Q: What does r2SCAN+rVV10 give for K2AgCaCl5 (Cmc21)?
A: The elastic constant (C11) is 43.0 GPa, the elastic constant (C12) is 16.7 GPa, the elastic constant (C13) is 19.1 GPa, the elastic constant (C22) is 45.1 GPa, the elastic constant (C23) is 18.2 GPa and the elastic constant (C33) is 29.9 GPa.

Task: estimate the r2SCAN+U result for Ag3Ni3PdO8 (C2/m).
Answer: net moment 0.06 μB per atom

Task: estimate the r2SCAN+rVV10 shifted to the HSE06 gap result for Tl3Ce2NdS6 (C2/m) (remark: 4f levels left out).
Answer: calculated onset above band gap 0.39 eV, onset of direct absorption at 10 per μm 4.97 eV, direct absorption at 589 nm 0.00 per μm and efficiency of an ideal solar cell 0.5 μm thick by direct absorption 5.2 %

Q: What does DFT-r2SCAN give for Hf3Zn4Ga2 (C2/m)?
A: The interband ε2 (3 eV) is 13 and the interband ε2 (5 eV) is 13.